| compound | symmetry | system | method | result |
|---|---|---|---|---|
| zirconium titanium vanadium nitride (ZrTiVN₃) | P3m1, #156 | - | DFT-PBEsol | unit-cell parameter a 3.040 angstrom; lattice constant c 7.375 angstrom |
| gallium aluminum oxide (GaAlO₃) | P1̄, #2 | In at the Al position, 1 in every 6 substituted | MACE-MPA-0+D3(BJ) (machine-learned potential) | substitution energy 4.1 eV |